DFT results

OI-HfO2 by PBE → calculated electronic band gap 4.06 eV; vs experimental value: HfO2 (phase not stated): band gap 5.8 eV
ordered ZrGe0.75Sn0.25 [P3m1, no. 156] by optB88-vdW → calculated electronic band gap 0.00 eV
Co2In5Zr4 [P2/m, no. 10] by PBE → calculated electronic band gap 0.00 eV
hexagonal Ge2Sb2Te5 [P-3m1, no. 164], (0001) in-plane biaxial strain of -2% by HSE06 → calculated electronic band gap 0.32 eV; vs experimental value: unstrained Ge2Sb2Te5 (hexagonal, P-3m1): optical gap 0.5 eV
BaO3Ti [Amm2, no. 38], (010) in-plane biaxial strain of +2% by GW (G0W0@PBE) → calculated electronic band gap 3.79 eV; vs experimental value: unstrained BaO3Ti (perovskite, P4mm): band gap 3.3 eV (approximate)
Si3Ge3N8 [Pm], +1.5% biaxial strain in the (010) plane by HSE06@PBE → calculated electronic band gap 4.36 eV
MoS6W2, atomically thin sheet by HSE06@PBE → calculated electronic band gap 2.46 eV
WMoS3Se, sheet by HSE06 → calculated electronic band gap 2.31 eV